Computed values

C14H16N6NiO4S2 (No. 2) / r2SCAN+rVV10 / electron effective mass at 3° from the a axis: 1.6 m_e / electron effective mass m* along a direction tilted 13° from the reciprocal axis b*: 13 m_e / electron effective mass at 3° from c*: 45 m_e
LiTaSe3 (No. 5) / r²SCAN / m_e* along b: 0.32 m_e / electron effective mass at 30° from c*: 2.0 m_e / effective mass m_n* for electrons 7° away from [10−1]: 4.4 m_e
MgMn2(BO3)2 (R3) / r2SCAN+U / electron effective mass in the ab plane: 0.53 m_e / m_e* along c: 0.46 m_e
lead chloride hydroxide (No. 12) / r2SCAN+rVV10 / electron effective mass along the a axis: 0.30 m_e / m_e* along b: 0.41 m_e / effective electron mass along c*: 1.5 m_e